| formula | space group | system | method | remark | result |
|---|---|---|---|---|---|
| HfNb3CN2 | Imm2 | - | GGA-PBEsol | - | DOS near EF (about ±0.2 eV) 0.440 states/eV per atom; modulus of rigidity (Hill average) 152.1 GPa; Hill-averaged Young's modulus 383.7 GPa; polycrystalline Poisson's ratio ν (Hill average) 0.262; longitudinal sound speed in the polycrystalline material 6.996 km/s; vt (polycrystal) 3.975 km/s |
| Sc3Zn2Ga | P4/mmm, tetragonal | - | GGA-PBEsol | - | DOS near EF (about ±0.2 eV) 0.811 states/eV per atom; modulus of rigidity (Hill average) 46.27 GPa; Hill-averaged Young's modulus 117.4 GPa; C11 113.9 GPa; C12 68.32 GPa; C13 71.84 GPa |
| Ta2WCo | Fm-3m, cubic | lattice fixed to that of Ta2WRu | AM05 | - | DOS near EF (about ±0.2 eV) 0.736 states/eV per atom; mean Fermi speed 3.431 10⁵ m/s; degree of spin polarisation around EF 32.31 %; highest spin magnetic moment among all atomic sites 0.970 μB |
| YTiInGa | F-43m, cubic | - | HSE | not the ground state | DOS near EF (about ±0.2 eV) 0.390 states/eV per atom; degree of spin polarisation around EF 18.15 %; highest spin magnetic moment among all atomic sites 1.599 μB |
| ScZrIn | P63/mmc, hexagonal | - | HSE | - | DOS near EF (about ±0.2 eV) 1.037 states/eV per atom; modulus of rigidity (Hill average) 42.39 GPa; Hill-averaged Young's modulus 109.6 GPa; C11 139.6 GPa; C12 88.49 GPa; C13 42.94 GPa |
| Sn2GeSi | C2, monoclinic | - | GGA-PBEsol | - | DOS near EF (about ±0.2 eV) 0.020 states/eV per atom; modulus of rigidity (Hill average) 34.92 GPa; Hill-averaged Young's modulus 86.97 GPa; polycrystalline Poisson's ratio ν (Hill average) 0.245; Vickers hardness predicted by an empirical model 5.273 GPa; longitudinal sound speed in the polycrystalline material 4.496 km/s |
| RbKSn2Sb2 | P4mm, tetragonal | - | vdW-DF-cx | - | DOS near EF (about ±0.2 eV) 0.433 states/eV per atom |
| WNb | P42/mmc | on the lattice of WMo | r²SCAN | - | DOS near EF (about ±0.2 eV) 0.843 states/eV per atom |
| SiPdGe | P-62m, hexagonal | - | LDA | - | DOS near EF (about ±0.2 eV) 0.471 states/eV per atom |
| ScTiFe4 | F-43m, cubic | - | HSE | doubtful | DOS near EF (about ±0.2 eV) 0.149 states/eV per atom; degree of spin polarisation around EF 51.27 %; highest spin magnetic moment among all atomic sites 2.753 μB |
| Zr4TiAg | P4/mmm, tetragonal | - | HSEsol | - | DOS near EF (about ±0.2 eV) 0.883 states/eV per atom |
| MoAlO4 | Cmmm, orthorhombic | - | MS0 | - | DOS near EF (about ±0.2 eV) 0.153 states/eV per atom |
| nickel disulfide (NiS2) | Pnnm, orthorhombic | lattice fixed to that of NiSe2 | r²SCAN | - | DOS near EF (about ±0.2 eV) 0.895 states/eV per atom |
| YCoIrGe2 | I-4m2, tetragonal | - | r2SCAN-L | - | DOS near EF (about ±0.2 eV) 0.446 states/eV per atom |
| ZrTaGaC | P-3m1, trigonal | - | HSE | - | DOS near EF (about ±0.2 eV) 0.238 states/eV per atom |
| PdIn2 | I4/mcm | +1.6% biaxial strain in the (100) plane | MS0 | - | DOS near EF (about ±0.2 eV) 0.372 states/eV per atom |
| Cd3GeN | Pm-3m, cubic | - | AM05 | - | DOS near EF (about ±0.2 eV) 0.476 states/eV per atom |
| AgGaSi5 | P4/mmm, tetragonal | - | N12 | - | DOS near EF (about ±0.2 eV) 0.344 states/eV per atom |
| Zn4AuCu | P4/mmm, tetragonal | - | r2SCAN+rVV10 | - | DOS near EF (about ±0.2 eV) 0.213 states/eV per atom |
| SnPt2Se6 | P-3m1, trigonal | - | OFR2 | - | DOS near EF (about ±0.2 eV) 0.103 states/eV per atom |
| Hf2BSe | R3m | on the lattice of Hf2CSe | AM05 | - | DOS near EF (about ±0.2 eV) 0.419 states/eV per atom; mean Fermi speed 4.428 10⁵ m/s |
| Ta2NbAsP2 | Amm2, orthorhombic | -1% uniaxial deformation along [001] | LDA | - | DOS near EF (about ±0.2 eV) 0.170 states/eV per atom; E_strain 1.095 meV atom⁻¹; σ_uniaxial (tensile > 0) -2.175 GPa |
| Sr3InO | Pm-3m, cubic | - | r²SCAN | - | DOS near EF (about ±0.2 eV) 0.830 states/eV per atom; direction-averaged ωp 3.087 eV; orientationally averaged ρλ figure of merit 21.86 10⁻¹⁶ Ω m² |
| rock-salt NbC | Fm-3m | +1.5% uniaxial strain along [111] | HSE | - | DOS near EF (about ±0.2 eV) 0.288 states/eV per atom; mean Fermi speed 10.21 10⁵ m/s; E_strain 4.142 meV atom⁻¹; σ_uniaxial (tensile > 0) 7.642 GPa |
| AuZn | P-6m2, hexagonal | lattice fixed to that of AuAl | HSE | - | DOS near EF (about ±0.2 eV) 0.339 states/eV per atom |
| HfAuAl | P63/mmc, hexagonal | lattice fixed to that of NbAuAl | r2SCAN+SOC | - | DOS near EF (about ±0.2 eV) 0.694 states/eV per atom |
| CsInBr3 | Fm-3m | on the lattice of CsInCl3 | r²SCAN | doubtful: the cell isn't fully relaxed | DOS near EF (about ±0.2 eV) 0.169 states/eV per atom |
| Co2Zn2Ge | P-3m1, trigonal | under uniaxial strain of -2.4% in the [11-20] direction, other dimensions fixed | HSE | - | DOS near EF (about ±0.2 eV) 0.379 states/eV per atom; E_strain 6.483 meV atom⁻¹; σ_uniaxial (tensile > 0) -6.459 GPa |
| ScTiPt4Al2 | P4/mmm, tetragonal | lattice fixed to that of ScTiNi4Al2 | GGA-PBEsol | - | DOS near EF (about ±0.2 eV) 0.574 states/eV per atom |
| ScSnTe | P4/nmm, tetragonal | at p = 1 GPa | PBEsol+SOC | - | DOS near EF (about ±0.2 eV) 0.507 states/eV per atom |
| Ti3Cu2NiGaAl2 | Amm2, orthorhombic | - | HSE12s | - | DOS near EF (about ±0.2 eV) 0.439 states/eV per atom |
| CuSi2 | P4/mmm, tetragonal | - | r²SCAN | - | DOS near EF (about ±0.2 eV) 0.296 states/eV per atom; mean Fermi speed 12.46 10⁵ m/s |